Compound	Space group	System	Functional	Remark	Result
rock-salt GaTe	Fm-3m, No. 225	[001], [110] shear strain component = +6.75%	rSCAN	doubtful	energy relative to the unstrained cell 9.555 meV/atom
ordered Sc0.75Al0.25N	I4/mmm, No. 139	(001) biaxial strain, ε = +1%	r²SCAN	-	energy relative to the unstrained cell 2.601 meV/atom; mean in-plane stress, positive in tension 4.090 GPa
As4Ga3In4P3	R3m, No. 160	+3% [0001] uniaxial strain, lateral dimensions fixed	r²SCAN	-	energy relative to the unstrained cell 9.217 meV/atom; uniaxial stress, positive in tension 3.870 GPa
cuprite (Cu2O)	-	uniaxial [110] strain of +3%	PET-OMat-S (machine-learned potential)	-	energy relative to the unstrained cell -0.899 meV/atom; uniaxial stress, positive in tension -0.642 GPa
MgCd2S3	P3m1	-3% biaxial strain in the (0001) plane	DFT-LDA	-	energy relative to the unstrained cell 13.30 meV/atom; mean in-plane stress, positive in tension -3.087 GPa
RbCdSbBr3Cl3	P1	+1.6% uniaxial strain along [100]	PET-OMat-S+D3(BJ) (machine-learned potential)	-	energy relative to the unstrained cell 0.403 meV/atom; uniaxial stress, positive in tension 0.195 GPa
As5BGa4	I-4m2, No. 119	uniaxial [100] strain of +2%	GGA-PBEsol	-	energy relative to the unstrained cell 3.135 meV/atom; uniaxial stress, positive in tension 2.400 GPa
ordered Mg0.5Zn0.5O	P-4m2, No. 115	uniaxial [001] strain of -2%	r²SCAN	-	energy relative to the unstrained cell 0.803 meV/atom; uniaxial stress, positive in tension -1.137 GPa
Au2F8Mg	C2/m, No. 12	(001) biaxial strain, ε = -3%	r2SCAN+D3(BJ)	-	energy relative to the unstrained cell 12.22 meV/atom; mean in-plane stress, positive in tension -5.147 GPa
BiLi2Rb4Sb	Amm2, No. 38	uniaxial [001] strain of -3%	PET-OMat-S (machine-learned potential)	-	energy relative to the unstrained cell 1.568 meV/atom; uniaxial stress, positive in tension -0.513 GPa
CuPt-ordered InGaP2	R3m	+2% biaxial strain in the (10-10) plane	PET-OMat-S+D3(BJ) (machine-learned potential)	-	energy relative to the unstrained cell 7.850 meV/atom; mean in-plane stress, positive in tension 2.717 GPa
H6PdRb2	Fm-3m, No. 225	+1.6% [110] uniaxial strain, lateral dimensions fixed	GGA-PBEsol	-	energy relative to the unstrained cell 0.324 meV/atom; uniaxial stress, positive in tension 0.382 GPa
PSi	P-3m1, No. 164	(0001) biaxial strain, ε = +1%	rev-vdW-DF2	-	energy relative to the unstrained cell 2.296 meV/atom; mean in-plane stress, positive in tension 1.773 GPa
K2Na2TiTe4	C222	+2% biaxial strain in the (100) plane	GGA-PBEsol	-	energy relative to the unstrained cell 1.300 meV/atom; mean in-plane stress, positive in tension 0.259 GPa
AgCuIn2Ni2	P3m1, No. 156	(11-20) biaxial strain, ε = -3%	GGA-PBEsol	doubtful	energy relative to the unstrained cell 18.00 meV/atom
As2BiGa4P	I-4, No. 82	(110) biaxial strain, ε = -0.8%	AM05	-	energy relative to the unstrained cell 1.262 meV/atom; mean in-plane stress, positive in tension -1.043 GPa
Bi2Na2O2SSe	P4mm, No. 99	uniaxial [001] strain of +0.75%	r²SCAN	-	energy relative to the unstrained cell 0.261 meV/atom; uniaxial stress, positive in tension 0.578 GPa
GeHgIn2Sr	I4mm, No. 107	biaxially strained by -2.4% in the (110) plane, cell otherwise fixed	PET-MAD-S 1.6 (machine-learned potential)	-	energy relative to the unstrained cell 10.62 meV/atom; mean in-plane stress, positive in tension -2.911 GPa
KO3Ta	Pm-3m, No. 221	[001], [110] shear strain component = +2.4%	rev-vdW-DF2	-	energy relative to the unstrained cell 2.322 meV/atom; shear stress 2.402 GPa
half-Heusler GeHfPt	-	uniaxial [001] strain of +3.6%	GGA-PBEsol	-	energy relative to the unstrained cell 9.139 meV/atom; uniaxial stress, positive in tension 4.336 GPa
SiTiZn2	P4/mmm, No. 123	(001) biaxial strain, ε = +1%	MACE-MPA-0 (machine-learned potential)	-	energy relative to the unstrained cell 2.057 meV/atom; mean in-plane stress, positive in tension 2.260 GPa
CdPbSe4Sn2	P2/m, No. 10	(001) biaxial strain, ε = -0.8%	r²SCAN	-	energy relative to the unstrained cell 0.828 meV/atom; mean in-plane stress, positive in tension -0.622 GPa
Al2BP3	P3m1, No. 156	uniaxial [0001] strain of +2%	rSCAN	-	energy relative to the unstrained cell 4.782 meV/atom; uniaxial stress, positive in tension 4.406 GPa
CuRuZr4	Cmmm, No. 65	(100) biaxial strain, ε = +1%	PET-OMAD-S (machine-learned potential)	-	energy relative to the unstrained cell 1.991 meV/atom; mean in-plane stress, positive in tension 1.659 GPa